{"compound": "reaction Ir(Cp)* + H* → Ir* + CpH* on Ir(111)", "method": "harmonic transition-state theory on r2SCAN+rVV10//rev-vdW-DF2", "remark": "the same calculation in rev-vdW-DF2 missed its lab check on barriers; the saddle is only one stage's, and another may be higher; DFT didn't follow the whole path", "log10 k_fwd (s⁻¹ per site, unit coverages) at 200 °C": -17.2, "log10 k_fwd (s⁻¹ per site, unit coverages) at 300 °C": -12.1, "log10 k_fwd (s⁻¹ per site, unit coverages) at 400 °C": -8.6, "log10 of the reverse reaction rate per site in s⁻¹ at unit coverages and 300 °C": -0.2}
{"compound": "Ru–CH2C(CH)CH2 bond cleavage in Ru(CH2C(CH)CH2)(CO)3*, yielding Ru(CO)3* and CH2C(CH)CH2*, on Ru(10-15)", "method": "harmonic transition-state theory on r2SCAN+rVV10//rev-vdW-DF2", "remark": "the same calculation in rev-vdW-DF2 missed its lab check on barriers; the barrier may be too low, as DFT didn't follow the whole path", "log10 of the forward rate constant in s⁻¹ at 200 °C": 9.4, "log10 of the forward rate constant in s⁻¹ at 300 °C": 10.0, "log10 of the forward rate constant in s⁻¹ at 400 °C": 10.4, "log10 of the reverse reaction rate per site in s⁻¹ at unit coverages and 300 °C": 3.7}
{"compound": "the reaction AlH(acac)* → AlH* + acac* on Rh(111)", "system": "acac: acetylacetonate", "method": "harmonic transition-state theory on optB88-vdW//rev-vdW-DF2", "remark": "the same calculation in rev-vdW-DF2 missed its lab check on barriers", "log10 of the forward rate constant in s⁻¹ at 200 °C": -7.1, "log10 of the forward rate constant in s⁻¹ at 300 °C": -3.9, "log10 of the forward rate constant in s⁻¹ at 400 °C": -1.7, "log10 of the reverse reaction rate per site in s⁻¹ at unit coverages and 300 °C": 10.6}
{"compound": "conversion of adsorbed CH3CH and adsorbed oxygen into adsorbed CH3C and adsorbed OH on Mo(321)", "method": "harmonic transition-state theory on r2SCAN+rVV10//rev-vdW-DF2", "remark": "the same calculation in rev-vdW-DF2 missed its lab check on barriers", "log10 k_fwd (s⁻¹ per site, unit coverages) at 200 °C": 2.3, "log10 k_fwd (s⁻¹ per site, unit coverages) at 300 °C": 4.1, "log10 k_fwd (s⁻¹ per site, unit coverages) at 400 °C": 5.4, "log10 of the reverse reaction rate per site in s⁻¹ at unit coverages and 300 °C": 4.1}